DFT results

compound, space group, functional, density of states at the Fermi energy [per eV per atom]
Ga5Ir3Ca2, Ibam, r²SCAN, 0.49